Computed values

The reaction O-H* + ZnEt2 → O-ZnEt* + C2H6 (first ligand exchange) on Ge(100)-(2×1):OH,H with one OH and one H per dimer and the OH groups aligned along one side of the row (periodic surface cell, 1.28 nm²) was studied in ωB97M-V//r2SCAN+rVV10 (remark: r2SCAN+rVV10 missed its lab check on barriers), where its activation barrier (from the adsorbed state) equals 0.88 eV, its transition-state energy (relative to the separated reactants) equals 0.10 eV, its reverse barrier (from the adsorbed products) equals 1.68 eV and its overall barrier (largest rise from any state to a later one, desorption included) equals 0.88 eV.
The reaction Si-O-H* + SiH3(NiPr2) → Si-O-SiH3* + HNiPr2 (next cycle's ligand exchange; following O-H* + SiCl4 → O-SiCl3* + HCl and then O-SiCl3* + H2O → O-SiCl2(OH)* + HCl and then O-SiCl2(OH)* + H2O → O-SiCl(OH)2* + HCl and then O-SiCl(OH)2* + H2O → O-Si(OH)3* + HCl; the grafted Si is bonded to one O of the surface) on α-cristobalite SiO2(101) with a single-silanol surface concentration of 4.9 × 10¹⁴ cm⁻² (slab area 1.63 nm² per cell) was studied in rev-vdW-DF2//r2SCAN+rVV10 (remark: r2SCAN+rVV10 missed its lab check on barriers; a higher saddle may lie on the way; a lower path may exist; the saddle covers only part of the step), where its activation barrier (from the adsorbed state) equals 0.35 eV, its transition-state energy (relative to the separated reactants) equals -0.51 eV and its overall barrier (largest rise from any state to a later one, desorption included) equals 0.35 eV.